Within DFT-r2SCAN, the Hf-Fe-Sn compound Hf$_{5}$FeSn$_{3}$ (P6$_{3}$/mcm) is found to have an average volume per atom of 20.4 A^3/atom.
Within DFT-r2SCAN, the Ca-Mg-Pd compound CaMg$_{3}$Pd (Cmmm) is found to have a bare conduction-electron plasma energy E$_{p}$ of 5.40 eV, a lowest bare plasma energy over all polarisations of 4.90 eV, a lowest bulk plasmon energy of 9.17 eV, a Q$_{LSP}$ (−ε′/ε″) at 633 nm of 1.5, a solar absorptivity of the opaque material of 23 % and a visible light transmittance of a 10 nm film of 40 %.
lithium perrhenate (P$\bar{1}$) was studied in DFT-r2SCAN, where its mean atoms-in-molecules (AIM) basin volume for Li equals 3.2 Å³, its mean atoms-in-molecules (AIM) basin volume for Re equals 11.7 Å³ and its mean atoms-in-molecules (AIM) basin volume for O equals 17.4 Å³.
Within r²SCAN+rVV10, Sc$_{3}$Te$_{4}$ (scandium telluride) (Pbam) is found to have an E$_{f}$ of -1.46 eV/atom.
Within r²SCAN+U, K$_{2}$Co$_{2}$S$_{3}$O$_{12}$ (P2$_{1}$2$_{1}$2$_{1}$) is found to have a number of 3p electrons per potassium atom in filled states of 6.0, a DOS-weighted average of E − E$_{VBM}$ over occupied K 3p states of -11.90 eV, a number of 3d electrons per cobalt atom in filled states of 7.2, a DOS-weighted average of E − E$_{VBM}$ over occupied Co 3d states of -2.37 eV, a number of 3p electrons per sulfur atom in filled states of 1.2 and a DOS-weighted average of E − E$_{VBM}$ over occupied S 3p states of -6.79 eV.
Ca$_{2}$InMoO$_{6}$ (calcium indium molybdenum oxide) (C2/m) was studied in r²SCAN+U, where its modulus of the indium nuclear quadrupole coupling e²Qq/h equals 172 MHz, its highest pure quadrupole resonance frequency of indium equals 28.6 MHz, its V$_{zz}$ at the Mo nucleus equals 6.43 ×10²¹ V/m², its EFG asymmetry (Mo) equals 0.23, its modulus of the molybdenum nuclear quadrupole coupling e²Qq/h equals 3.42 MHz and its highest pure quadrupole resonance frequency of molybdenum equals 1.02 MHz.
Li$_{2}$Mg$_{3}$MnO$_{6}$ (lithium magnesium manganese oxide) (C2/m) was studied in r²SCAN+U, where its electron band mass equals 1.60 m0.
Sc6As2SeS3 (C2/m) was studied in DFT-r2SCAN, where its number of 3d electrons per scandium atom in filled states equals 1.9, its centre of gravity of the occupied Sc 3d states with respect to the Fermi energy equals -3.45 eV, its number of 4s electrons per arsenic atom in filled states equals 1.6, its centre of gravity of the occupied As 4s states with respect to the Fermi energy equals -11.69 eV, its number of 4p electrons per arsenic atom in filled states equals 4.1 and its centre of gravity of the occupied As 4p states with respect to the Fermi energy equals -3.47 eV.
Within r²SCAN+rVV10, C$_{11}$H$_{13}$N$_{3}$O$_{3}$ (P$\bar{1}$) is found to have a mean atoms-in-molecules (AIM) basin volume for C of 9.9 Å³, a mean atoms-in-molecules (AIM) basin volume for H of 5.4 Å³, a mean atoms-in-molecules (AIM) basin volume for O of 17.2 Å³ and a mean atoms-in-molecules (AIM) basin volume for N of 12.3 Å³.
Within DFT-r2SCAN, the Yb-Au-Pb compound Yb$_{2}$Au$_{2}$Pb (P4/mbm) is found to have a bulk modulus of 66 GPa.
Within DFT-r2SCAN, the V-Ir compound V$_{3}$Ir$_{5}$ (Cmmm) is found to have a total DOS at the Fermi energy calculated with SOC of 0.59 per eV per atom and an E$_{coh}$ with spin-orbit coupling of 6.27 eV/atom.
Within DFT-r2SCAN, InTi$_{4}$GeC$_{2}$ (P$\bar{6}$m2) is found to have a Fermi-level DOS projected onto Ti 3d orbitals (per eV per Ti atom) of 0.61, a Fermi-level DOS projected onto In 5s orbitals (per eV per In atom) of 0.022, a Fermi-level DOS projected onto In 5p orbitals (per eV per In atom) of 0.14, a Fermi-level DOS projected onto Ge 4s orbitals (per eV per Ge atom) of 0.021, a Fermi-level DOS projected onto Ge 4p orbitals (per eV per Ge atom) of 0.22 and a Fermi-level DOS projected onto C 2p orbitals (per eV per C atom) of 0.035.
Mg$_{2}$NiSi$_{2}$ (magnesium nickel silicide) (C2/m) was studied in DFT-r2SCAN, where its ε″ (interband, 0.5 eV) equals 42, its ε″ (interband, 0.75 eV) equals 31, its ε″ (interband, 1 eV) equals 19, its ε″ (interband, 1.25 eV) equals 17, its ε″ (interband, 1.5 eV) equals 14 and its ε″ (interband, 2 eV) equals 15.
Within DFT-HSE06, RaEuTa$_{2}$O$_{7}$ (radium europium tantalum oxide) (Immm) is found to have a theoretical minimum vertical gap between the valence and conduction bands of 0.44 eV.
Within r²SCAN+rVV10, HfSe$_{2}$O$_{8}$ (P$\bar{3}$m1) is found to have an electron effective mass in the ab plane of 0.45 m0 and an effective electron mass in the c direction of 1.3 m0.
Within DFT-r2SCAN, the Sr-Cu-Zn compound Sr$_{2}$Cu$_{3}$Zn (Fmmm) is found to have a hyperbolic bandwidth of 0.00 eV and an average interband contribution to Im(ε) in the 800–2500 nm range of 20.
Within DFT-r2SCAN, chiolite Al$_{3}$Na$_{5}$F$_{14}$ is found to have a Bader partial charge averaged over Na sites of 0.91 e, a Bader partial charge averaged over Al sites of 2.64 e and a Bader partial charge averaged over F sites of -0.89 e.
lead zirconate (Pnma) was studied in DFT-r2SCAN, where its V$_{zz}$ at the Pb nucleus equals -11.3 ×10²¹ V/m², its EFG asymmetry (Pb) equals 0.81, its V$_{zz}$ at the Zr nucleus equals 1.26 ×10²¹ V/m², its EFG asymmetry (Zr) equals 0.72, its modulus of the zirconium nuclear quadrupole coupling e²Qq/h equals 5.35 MHz and its highest pure quadrupole resonance frequency of zirconium equals 1.48 MHz.
Within r²SCAN+rVV10, Cs3TlAs2 (Ibam) is found to have a theoretical min. direct gap (incl. SOC) of 0.72 eV.
Within DFT-r2SCAN, the Nb-Ru-Sn compound Nb$_{5}$Ru$_{6}$Sn (Immm) is found to have a CIELAB lightness of 81, a CIE 1976 a* coordinate of 0.00, a CIELAB b* of -1 and a CIELAB chroma C* of 1.
SrCo2GeN (Cmcm) was studied in DFT-r2SCAN, where its elastic stiffness C44 equals 59.4 GPa, its elastic stiffness C55 equals 91.2 GPa and its elastic stiffness C66 equals 71.6 GPa.
Within DFT-r2SCAN, Ca$_{2}$AuZn$_{2}$As$_{3}$ (calcium gold zinc arsenide) (P6$_{3}$/mmc) is found to have a V$_{zz}$ at the Ca nucleus of 0.01 ×10²¹ V/m², a V$_{zz}$ at the Zn nucleus of -0.94 ×10²¹ V/m², an EFG asymmetry (Zn) of 0.00, a modulus of the zinc nuclear quadrupole coupling e²Qq/h of 2.78 MHz and a highest pure quadrupole resonance frequency of zinc of 0.834 MHz.
Within DFT-r2SCAN, the Pt-Ag compound PtAg$_{2}$ (P$\bar{3}$m1) is found to have an elastic stiffness C11 of 259 GPa, an elastic stiffness C12 of 116 GPa, an elastic stiffness C13 of 102 GPa, an elastic stiffness C33 of 233 GPa, an elastic stiffness C44 of 31.0 GPa and an elastic stiffness C14 of -14.7 GPa.
Within DFT-r2SCAN, the Mg-Ga compound Mg$_{7}$Ga (I4/mmm) is found to have a bulk modulus of 42 GPa.
KNa$_{2}$AuO$_{2}$ (potassium sodium gold oxide) (Pnnm) was studied in DFT-r2SCAN, where its Bader partial charge averaged over K sites equals 0.80 e, its Bader partial charge averaged over Na sites equals 0.85 e, its Bader partial charge averaged over Au sites equals 0.06 e and its Bader partial charge averaged over O sites equals -1.28 e.
Y6Bi3As2Te (C2/m) was studied in r²SCAN+rVV10, where its average volume per atom equals 28.4 A^3/atom.
Within r²SCAN+rVV10, Na2PtBr4 (I4/mmm) is found to have a Bader partial charge averaged over Na sites of 0.89 e, a Bader partial charge averaged over Pt sites of 0.30 e and a Bader partial charge averaged over Br sites of -0.52 e.
Tl3La3HfS8 (R-3m) was studied in r²SCAN+rVV10, where its valence-band hole effective mass within the ab plane equals 0.92 m0 and its effective mass of holes in the c direction equals 0.30 m0.
PbYF$_{5}$ (lead yttrium fluoride) (C2/c) was studied in DFT-HSE06, where its theoretical E$_{g}$ equals 6.57 eV.
P$_{4}$O$_{7}$Se (P$\bar{1}$) was studied in r²SCAN+rVV10 shifted to the HSE06 gap, where its optical absorption edge at 1 μm⁻¹ (direct transitions only) equals 4.74 eV, its theoretical offset of the absorption onset above the band gap equals 0.16 eV, its optical absorption edge at 10 μm⁻¹ (direct transitions only) equals 4.88 eV, its direct absorption coefficient at 589 nm equals 0.00 per μm and its theoretical maximum power conversion efficiency of a 0.5 μm thick solar cell from direct absorption equals 0.0 %.
CuCm2(SO4)2(TeO3)2 (P-1) was studied in r²SCAN+U, where its number of 3d electrons per copper atom in filled states equals 9.2, its DOS-weighted average of E − E$_{VBM}$ over occupied Cu 3d states equals -3.05 eV, its Cm 6d orbital occupancy per atom equals 1.1, its mean energy of filled Cm 6d states referenced to the top of the valence band equals -3.73 eV, its Cm 5f orbital occupancy per atom equals 7.1 and its mean energy of filled Cm 5f states referenced to the top of the valence band equals -0.67 eV.
the Ni-Pt-Zn compound Ni$_{8}$Pt$_{6}$Zn (P$\bar{1}$) was studied in DFT-r2SCAN, where its E$_{f}$ equals -0.14 eV/atom.